First-principles data

At the HSE06 hybrid DFT level, the (110) surface plane of cubic Y-Sc-Ir-Ni compound YScIrNi in F-43m, No. 216 (9.2 Å slab) shows a vacuum work function of 3.44 eV. According to r2SCAN meta-GGA, the (100) surface of SrAuZn3 in I4mm (6.4 Å film) has a vacuum work function of 3.30 eV. At the HSEsol level, the (110) surface plane of tetragonal Fe-Pt-Ni compound Fe3PtNi2 in P4/mmm, No. 123 (5.5 Å slab) shows a vacuum work function of 4.69 eV. At the HISS level, a (100)-oriented film of Sr-Mg-Ir compound SrMg2Ir2 (roughly 11 angstroms thick, using the ordered phase's crystallographic axes, outermost iridium atoms replaced by ruthenium) (remark: doubtful: this k-mesh is coarse for a metal) shows a vacuum work function of 3.44 eV. At the r2SCAN meta-GGA level, the (100) surface plane of tetragonal Ti-Mo-Cu compound Ti6MoCu in I4/mmm, No. 139 (4.3 Å slab) shows a vacuum work function of 4.10 eV. At the r2SCAN meta-GGA level, the (110) surface plane of monoclinic Sc3In2Te6 (scandium indium telluride) in C2/m, No. 12 (5.9 Å slab) shows a vacuum work function of 4.80 eV. At the DFT (PBEsol) level, the (110) surface of Zr4FeAg in P4/mcc (9.2 Å film) shows a vacuum work function of 3.27 eV. According to DFT-LDA, the (10-10) surface plane of hexagonal Y3PdZn3Si2 (yttrium palladium zinc silicide) in P-62m, No. 189 (17.6 Å slab) has a vacuum work function of 3.24 eV. At the BEEF-vdW level, the (100) surface plane of orthorhombic La-Ag-Cu compound La2AgCu in Pmn21, No. 31 (7.0 Å slab) shows a vacuum work function of 3.27 eV. As measured, GaP (F-43m) has a work function of 4.7 eV. At the PBEsol+D3 level, the (0001) surface plane of rhombohedral gallium(III) phosphide in R-3m, No. 166 (12.7 Å slab) shows a vacuum work function of 4.30 eV. According to HISS, the (110) surface plane of monoclinic Y-Au compound YAu4 in C2/m, No. 12 (10.6 Å slab) has a vacuum work function of 4.69 eV. According to DFT (PBEsol), the (100) surface plane of tetragonal Ti-Co-Al compound Ti2Co2Al in P4/mbm, No. 127 (6.8 Å slab) has a vacuum work function of 3.94 eV.